First-principles data

When a Sb-for-N substitution (Sb_N) in beta-Si3N4 (charge +1, spin 1/2, on the N site with 3 Si at a mean 1.74 Å, about Cs symmetry, nucleus: N with 3 Si at 1.68 to 1.73 Å, 3.57 Å from the atom with the most spin) is calculated with PBEsol on HSE06 geometries (remark: this charge is never the stable one), the isotropic ¹⁴N hyperfine coupling a is 8.07 MHz, the axial ¹⁴N hyperfine coupling b (A∥ = a + 2b) is 1.01 MHz, the quadrupole coupling eQVzz/h of ¹⁴N is -1.95 MHz and the net spin on the atom (in its Voronoi cell) is 0.026 electrons.
We ran r2SCAN+rVV10 on Hf0.5Zr0.5O2 in the tetragonal P42/nmc structure with Gd replacing 12.5% of the cations, charge-balanced by vacancies on 3.12% of the O sites (polar-phase (111) in-plane lattice, ε_∥ = +2%, this phase in its lowest-energy epitaxial orientation, single quasirandom Hf14Zr14Gd4O62 supercell) (remark: the tetragonal cell is distorted, and is tetragonal only on average) and found that its volume per cation site is 34.64 Å³ and its mean in-plane stress (positive if tensile) is 4.2 GPa.
We ran ωB97M-V/SMD//B3LYP-D4 with no outer waters on the aqueous conversion of [WO2(C2H3O2)(OH)2(H2O)]⁻ (distorted octahedral, singlet, ligand bound by 1 carboxyl O) to [WO2(C2H3O2)(OH)2]⁻ (trigonal bipyramidal, singlet, ligand bound by 1 carboxyl O) (balanced by liquid water; ligand, in any protonation state: acetate) (remark: not checked against measurements) and found that its standard Gibbs energy change at 25 °C is -0.4 kJ/mol.
When a Ti-on-Si antisite (Ti_Si) in TiSi in Pnma is calculated with PBEsol + dilute-defect thermodynamics (remark: not checked against measurements), the effective (Arrhenius) formation energy at 300 °C (stoichiometric crystal) is 3.33 eV, the effective (Arrhenius) formation energy at 300 °C (0.2 at.% excess Si) is 6.70 eV and the effective (Arrhenius) formation energy at 300 °C (0.2 at.% excess Ti) is 0.00 eV.
We ran GGA-PBEsol on the band of the bend of SiH bonded to three Si (4 modes per cell) at the reacting site before the step Si-H* + HfBr4 → Si-HfBr3* + HBr on H-passivated Si(100)-2×1 surface made up of H–Si–Si–H dimers (in-plane cell area of 1.2 nm²) (remark: not checked against measurements; rough, from few k-points) and found that its infrared intensity (per cell, summed over both in-plane directions) is 1200 km/mol.
When aqueous [Co(C2O4)(OH)(H2O)3]⁻ (octahedral, quartet, ligand bound by 2 carboxyl O; ligand, in any protonation state: oxalate) is calculated with ωB97M-V/SMD//B3LYP-D4 with 12 explicit outer waters, the total intrinsic atomic orbital charge on the outer waters is -0.22 e.
When As_Sb at the ISF on the (111) plane in AlSb in F-43m (q = 0, with respect to the same defect in the bulk) is calculated with HSE06 on r2SCAN geometries (VASP) (remark: not checked against measurements), the site energy (0.5 Å from the fault's middle towards the anion face, in hexagonal stacking) is 0.015 eV, the site energy (3.1 Å from the fault's middle towards the cation face, in hexagonal stacking) is 0.011 eV and the site energy (4.0 Å from the fault's middle towards the anion face, in cubic stacking) is 0.005 eV.
When the gas-phase dissociative electron attachment e⁻ + SnCl4(SMe2) → SnCl3(SMe2) + Cl⁻ is calculated with B2GP-PLYP-D3(BJ)//ωB97X-D3(BJ) (remark: not checked against measurements), the thermochemical threshold energy at 0 K is -0.17 eV.